DFT results

1. monoclinic HfO2: GGA-PBEsol (remark: doubtful: it includes the strain energy of another functional's geometry) ΔE vs. fluorite phase -70.57 meV/atom
2. anatase-type ZrO2: GGA-PBEsol ΔE vs. fluorite phase 4.07 meV/atom